At the HSE06 level, WAlS4 (Cmmm) (remark: without LO-TO splitting) shows a highest-frequency Γ mode without LO–TO splitting of 449 cm^-1.

According to AM05, Ta4Zr2C3 (P31m) has a volume per atom of 14.4 Å3/atom.